First-principles data

The reaction [C4H9O3P]H* + Hf(MeCp)2Me(OMe) → [C4H9O3P]Hf(MeCp)2(OMe)* + CH4 (Hf(MeCp)2Me(OMe) = methoxo(methyl)bis(methylcyclopentadienyl)hafnium) at a full inhibitor layer of butylphosphonic acid (bound by BuPO3H2 + OH* → PC4H10O3* + H2O; 3.4 per nm²), less one molecule per cell, on amorphous SiO$_2$ with 4.1 OH/nm² (1.45 nm² cell, gas at 10 Pa) was studied in transition-state theory on HSE06-D3(BJ)//r2SCAN+rVV10 (remark: not checked against measurements; from a constrained structure, not a true saddle; one patch of a glass that a learned potential made; the slab has a lower form; the true top may be higher; with estimated vibrations), where its Arrhenius parameter E$_a$ for the rate constant from the adsorbed state at 250 °C equals 0.74 eV, its common logarithm of the forward reaction rate coefficient (per second, from the adsorbed state) at 250 °C equals 4.0, its lg(k$_{rev}$/s⁻¹), T = 250 °C equals -6.6 and its log10 of the reactive sticking probability at 250 °C equals -6.2.
Within transition-state theory on r2SCAN+rVV10, the reaction N-H* + HfCp(NMe2)3 → N-Hf(C5H5)(NMe2)2* + HNMe2 (HfCp(NMe2)3 = (cyclopentadienyl)tris(dimethylamido)hafnium) at a full inhibitor layer of 1,2,4-triazole (bound by triazole + NH2* → C2H2N3* + NH3; 3.4 per nm²), less one molecule per cell, on a-Si$_3$N$_4$ with an areal density of 4.3 per nm² for NH$_2$ and 4.3 per nm² for NH (1.16 nm² cell, gas at 10 Pa) (remark: not checked against measurements; a lower path may exist; an unconfirmed saddle; its edge-sharing tetrahedra may be unusually reactive; one patch of a glass that a learned potential made; the slab has a lower form; with estimated vibrations) is found to have an Arrhenius parameter E$_a$ for the rate constant from the adsorbed state at 250 °C of 1.47 eV, a log10 of the prefactor of the reaction from the adsorbed state in s⁻¹ at 250 °C of 9.6, a common logarithm of the forward reaction rate coefficient (per second, from the adsorbed state) at 250 °C of -4.5, a lg(k$_{rev}$/s⁻¹), T = 250 °C of 10.9 and a log10 of the reactive sticking probability at 250 °C of -13.6.